At the DFT (r2SCAN) level, a (111)-oriented B32 CdLi surface shows a specific surface energy of 0.7 J/m².
According to r²SCAN+rVV10, the (101) surface of Be2GeSiP4 [I-4] has a specific surface energy of 1.4 J/m².
At the DFT (r2SCAN) level, the (011) surface of LaCu5Sn [Pnma] shows a specific surface energy of 1.2 J/m².
At the r²SCAN+rVV10 level, a (110)-oriented MoCd₃Hg₈Te₁₂ surface [#1] shows a specific surface energy of 0.3 J/m².
At the DFT (r2SCAN) level, a (110)-oriented InNaS₂ surface [#33] shows a specific surface energy of 0.5 J/m².
At the r²SCAN+rVV10 level, a (100)-oriented CdAs₂ surface [#33] shows a specific surface energy of 0.5 J/m².
At the DFT (r2SCAN) level, a (010)-oriented orthorhombic YF₃ surface [#62] shows a specific surface energy of 0.7 J/m².
At the r²SCAN+rVV10 level, a (110)-oriented HgAg₂GeTe₂S₂ surface [#5] shows a specific surface energy of 0.3 J/m².
According to DFT (r2SCAN), the (20-21) surface of HfReSi [P-62m] has a specific surface energy of 2.9 J/m².
At the RPBE level, a (201̄)-oriented InCd₂CuSe₄ surface [#8] shows a specific surface energy of 0.2 J/m².
At the r²SCAN+rVV10 level, a (110)-oriented RbSH surface [#87] shows a specific surface energy of 0.3 J/m².
At the DFT (r2SCAN) level, a (221)-oriented PtRu₂Ta surface [#123] shows a specific surface energy of 2.9 J/m².
According to DFT (r2SCAN), a (001)-oriented Sc₈YLa₇O₂₄ surface [#8] has a specific surface energy of 1.3 J/m².
According to DFT (r2SCAN), a (111)-oriented CoFe₇ surface [#229] has a specific surface energy of 2.8 J/m².
According to DFT (r2SCAN), the (02-21) surface of Sc6Zr2N [P-3m1] has a specific surface energy of 1.3 J/m².
At the DFT (r2SCAN) level, a (112̄0)-oriented CuPt-ordered Ga₀.₅Al₀.₅As surface [#160] shows a specific surface energy of 0.8 J/m².
According to DFT (r2SCAN), a (231)-oriented ReCr₄ surface [#87] has a specific surface energy of 2.9 J/m².
According to DFT (r2SCAN), a (011̄2)-oriented GaRh₄Ge₃ surface [#146] has a specific surface energy of 1.3 J/m².
At the DFT (r2SCAN) level, a (111)-oriented Al₂InNi₅ surface [#65] (non-spin-polarized) shows a specific surface energy of 1.8 J/m².
At the DFT (r2SCAN) level, the (103) surface of GdCo2Si2 [I4/mmm] shows a specific surface energy of 1.7 J/m².
According to DFT (r2SCAN), a (100)-oriented V₃ScO₉ surface [#15] has a specific surface energy of 0.8 J/m².
According to DFT-LDA, the (100) surface of W5Si3 [I4/mcm] has a specific surface energy of 2.7 J/m².
At the DFT (r2SCAN) level, a (101̄3)-oriented GaFe₃Si₂ surface [#164] (non-spin-polarized) shows a specific surface energy of 2.3 J/m².
According to DFT (r2SCAN), a (11̄0)-oriented Sn₇PbBe₈As₁₂P₄ surface [#1] (remark: may be polar) has a specific surface energy of 0.9 J/m².